{"formula": "Ba2PO3N", "sg": "#62", "case": "mobile electrons", "xc": "HSE06 + spin-orbit coupling", "absolute Seebeck coefficient S(T = 600 K) at doping level N = 1e+18 cm⁻³ [μV K⁻¹]": -689, "absolute Seebeck coefficient S(T = 600 K) at doping level N = 1e+19 cm⁻³ [μV K⁻¹]": -491, "absolute Seebeck coefficient S(T = 600 K) at doping level N = 1e+20 cm⁻³ [μV K⁻¹]": -295, "absolute Seebeck coefficient S(T = 600 K) at doping level N = 1e+21 cm⁻³ [μV K⁻¹]": -115}